DFT results

With r2SCAN, we obtain for Fe<sub>8</sub>Hf<sub>3</sub>Sc in R3m, No. 160 a saturation magnetic polarisation J<sub>s</sub> of 0.96 T and a spin polarization P at the Fermi energy of 4 %.
With r2SCAN, we obtain for HgLaRh in Cmcm, No. 63 a ħω_p of 3.50 eV, a √⟨v_F²⟩ of 4.64 ×10⁵ m/s, a ρ·λ of 19.8 ×10⁻¹⁶ Ω m², an ω<sub>p</sub>,min of 3.16 eV, a highest plasma frequency ω<sub>p</sub> in any direction of 3.85 eV and a ρλ product along the best axis of 17.1 ×10⁻¹⁶ Ω m².
With r2SCAN, we obtain for MgIr2Ga in Fm-3m a density of states at the Fermi level of 0.23 per eV per atom.
Calculations on Al<sub>3</sub>Cm<sub>3</sub>Si<sub>3</sub>O<sub>12</sub>N<sub>2</sub> in C2, No. 5 with r2SCAN yield a shortest Si–O bond length of 1.63 Å, a shortest Si–N bond length of 1.68 Å, a shortest Al–O bond length of 1.76 Å and a minimum Cm–O interatomic distance of 2.21 Å.
With r2SCAN, we obtain for the 99Ru Mössbauer resonance in Ge<sub>2</sub>Ru<sub>2</sub>Th in I4/mmm, No. 139 a Ru isomer shift δ (vs. Ru metal) of -0.43 mm/s, a Ru Mössbauer quadrupole coupling constant e²qQ of 0.04 mm/s, a ruthenium electric field gradient (V<sub>zz</sub>) of 0.55 ×10²¹ V/m² and a Ru-site field-gradient asymmetry parameter of 0.00.
Calculations on Ag<sub>2</sub>BiF<sub>5</sub> in Pnma, No. 62 with r2SCAN yield a F 2p orbital occupancy per atom of 5.7 and a mean energy of the filled fluorine 2p states measured from the valence band edge of -3.76 eV.
Calculations on F<sub>2</sub>FeLiO<sub>8</sub>P<sub>2</sub>V in P1, No. 1 with r2SCAN+U yield a hull distance of 3 meV per atom and a D<sub>calc</sub> of 3.32 g/cc.
Calculations on BaOSZn in Cmcm, No. 63 with r2SCAN yield an energy separation between the two highest valence bands of 0.27 eV.